SrLiP in No. 194 by diffusion Monte Carlo on cohesion (with LDA's fixed nodes, against r2SCAN) -> DMC correction to the cohesive energy -0.02 eV atom⁻¹
Mg5P8 in No. 12 by diffusion Monte Carlo on cohesion (with LDA's fixed nodes, against r2SCAN) -> DMC correction to the cohesive energy -0.14 eV atom⁻¹
Ca5Si2N6 in No. 12 by diffusion Monte Carlo on cohesion (with LDA's fixed nodes, against r2SCAN) -> DMC correction to the cohesive energy -0.13 eV atom⁻¹
Sr5B3O9Br in No. 20 by diffusion Monte Carlo on cohesion (with LDA's fixed nodes, against r2SCAN) -> DMC correction to the cohesive energy -0.09 eV atom⁻¹
Ba3SbBO3 in No. 194 by diffusion Monte Carlo on cohesion (with LDA's fixed nodes, against r2SCAN) -> DMC correction to the cohesive energy -0.14 eV atom⁻¹
BaBF5 in No. 31 by diffusion Monte Carlo on cohesion (with LDA's fixed nodes, against r2SCAN) -> DMC correction to the cohesive energy -0.06 eV atom⁻¹
CaLi2SiO4 in No. 121 by diffusion Monte Carlo on cohesion (with LDA's fixed nodes, against r2SCAN) -> DMC correction to the cohesive energy 0.01 eV atom⁻¹
CaSeO3 in No. 4 by diffusion Monte Carlo on cohesion (with LDA's fixed nodes, against r2SCAN) -> DMC correction to the cohesive energy -0.12 eV atom⁻¹